Computed values

## Ga₈P₂As₄BiSb in I-42m
PET-MAD-S 1.6 (machine-learned potential) results
G_H: 40.05 GPa
isotropic Young's modulus in the Voigt–Reuss–Hill (VRH) scheme: 98.59 GPa
highest phonon frequency at q = 0 for the cell used in the calculation: 339.2 cm⁻¹
excess enthalpy over a mechanical mixture of P-4m2 Ga₄PAs₂Sb and P-4m2 Ga₄PAs₂Bi: 1.388 meV/atom
Poisson's ratio (Voigt–Reuss–Hill average): 0.231
speed of sound (longitudinal, polycrystalline): 4.587 km/s

## WSSe in Pmma, neutral Se vacancy, 24-atom cell, from the pure elements
rev-vdW-DF2 results
remark: doubtful: it includes the strain energy of another functional's geometry
E_f: 2.98 eV

## Rh₃CoRu₄ in P2/m
DFT (PBEsol) results
D(E) averaged from about 0.4 eV below to about 0.4 eV above E_F: 1.182 states/eV per atom
degree of spin polarisation around E_F: -0.04 %
maximum local spin moment: 0.614 Bohr magnetons
excess enthalpy over a mechanical mixture of P2/m Rh₃Co₅ and P2/m Rh₃Ru₅: 27.97 meV/atom

## KBaSb in P31m, neutral K-site vacancy (VK), 27-atom cell, from the pure elements
MACE-MPA-0 (machine-learned potential) results
E_f: 0.76 eV

## MgRh₂Si in Cmcm, neutral Si-site vacancy (VSi), 24-atom cell, from the pure elements
PET-OMAD-S (machine-learned potential) results
E_f: 3.68 eV

## Cs₂NaLiTe₂ in P-4m2, Br substitutional on Te (BrTe), 1 in 8
PET-OMAD-S (machine-learned potential) results
substitutional energy: -0.85 eV

## Zr₃AlN₂ in P6₃/mmc
DFT (PBEsol) results
D(E) averaged from about 0.4 eV below to about 0.4 eV above E_F: 0.453 states/eV per atom

## Ru₆Al₅P in Immm, (001) facet, 12.5 Å film
r2SCAN meta-GGA results
surface energy per unit area: 2.46 J m⁻²

## Y₂HfP₃ in I4/mmm, (110) facet, 13.6 Å film
rMS-RPBEl results
remark: doubtful: it includes the strain energy of another functional's geometry
surface energy per unit area: 0.58 J m⁻²

## YHfNi2Al4 in Amm2, (010) surface, 4.1 Å film
AM05 results
remark: doubtful: it includes the strain energy of another functional's geometry
surface energy per unit area: 2.02 J m⁻²

## fcc elemental silver, (311) facet, 15.9 Å film
BLYP results
remark: doubtful: it includes the strain energy of another functional's geometry
surface energy per unit area: 0.44 J m⁻²
observed: Ag (Fm-3m): mean surface energy = 1.13 J/m²

## Mg4CdTe5 in Cm, neutral Mg vacancy (site 3 of 4), 30-atom cell
HSE06 hybrid DFT results
remark: doubtful: the moment doesn't fit the electron count, so bands are partly filled on this k-mesh
theoretical largest energy gap near the Fermi level: 2.140 eV
theoretical electronic gap between occupied and empty levels: 0.000 eV
net spin magnetic moment per cell: 1 Bohr magnetons
maximum local spin moment: 0.367 Bohr magnetons

## MoRh₂Zn in P4/mmm
DFT-LDA results
bulk elastic modulus: 260 GPa

## Ba₂IrO₄ in I4/mmm
HSE06 hybrid DFT results
D(E) averaged from about 0.4 eV below to about 0.4 eV above E_F: 0.369 states/eV per atom

## YGa₄ in Imma, (100) facet, 4.4 Å film
DFT (PBEsol) results
theoretical energy band gap: 0.00 eV

## Ga₄AlBN₄Sb₂ in Cm
HISS results
theoretical energy band gap: 0.00 eV

## Hf₂Se₃ in P2₁/m
PET-MAD-S 1.6 (machine-learned potential) results
E_f: -1.44 eV atom⁻¹

## LuLi₃Ag₂ in C2/m
PET-OMAD-S (machine-learned potential) results
atomic volume: 18.5 Å³/atom

## Cd₄Hg₂S₅Se in P3m1, Al substitutional on Hg (AlHg) (next to 1 S and 3 Se), 1 in 6
r2SCAN meta-GGA results
a-axis length: 4.212 Å
unit-cell parameter c: 20.41 Å
average bond length at the dopant site (4 nearest neighbors): 2.373 Å
per-atom volume change ΔV/V_0: -0.487 %

## La₂Pt₄GeSi₃ in P-4m2, neutral La on the Pt site (LaPt) (site 1 of 3), 30-atom cell
r²SCAN+SOC results
D(E) averaged from about 0.4 eV below to about 0.4 eV above E_F: 0.425 states/eV per atom

## Ba₂RhNi in R3m, (11-20) facet, 4.2 Å film
DFT (PBEsol) results
surface energy per unit area: 0.70 J m⁻²

## Au₄Al in P2₁3, (001) facet, 13.8 Å film
r2SCAN meta-GGA results
E_vac − E_F: 4.83 eV

## TiClI2 in Ama2, Hf substituting for Ti, 1 in 8
rMS-RPBEl results
remark: doubtful: it includes the strain energy of another functional's geometry
substitutional energy: -1.03 eV

## Sr₂PtIn₆ in P-3m1, (0001) facet, 12.6 Å film
HSE06 hybrid DFT results
theoretical energy band gap: 0.00 eV

## Sc₃AsS₂ in P-3m1, (10-10) facet, 6.4 Å film
DFT-LDA results
remark: doubtful: it includes the strain energy of another functional's geometry
surface energy per unit area: 1.58 J m⁻²

## stibnite antimony sulfide, vanadium substitutional on Sb (3-fold site), 12.5% V
PBEsol+DMFT results
largest local d moment surviving at long times in the paramagnet: 2.109 Bohr magnetons
highest instantaneous on-site magnetic moment of the d electrons: 2.405 Bohr magnetons

## TiTe (titanium monotelluride) in Pnma, (100) facet, 10.1 Å film
DFT-LDA results
E_vac − E_F: 4.70 eV

## Ni3Zn2B in C2/m
r2SCAN meta-GGA results
a-axis length: 16.77 Å
b-axis lattice constant: 2.608 Å
unit-cell parameter c: 6.118 Å

## NaLiTe in P4/nmm, (100) facet, 6.7 Å film
r²SCAN+rVV10 results
electron affinity (EA): 2.71 eV

## Ge8SSe6Te in Pm, Sb substituting for Ge (site 1 of 8), 1 in 16
vdW-DF-cx results
theoretical largest energy gap near the Fermi level: 0.603 eV
theoretical electronic gap between occupied and empty levels: 0.000 eV

## Sr₂PbF₆ in Immm
r2SCAN meta-GGA results
density ρ: 5.525 g cm⁻³
mean nearest-neighbour distance: 2.516 Å
a-axis length: 4.128 Å
b-axis lattice constant: 5.841 Å
unit-cell parameter c: 12.38 Å
avg. distance from Sr to its 8 NNs: 2.515 Å

## Zr₃CoGe₂ in Pnma, (001) facet, 10.4 Å film
DFT (PBEsol) results
E_vac − E_F: 4.09 eV